r²SCAN run on Ga3Y3Zn8 (Immm) finished: formation enthalpy = -0.44 eV per atom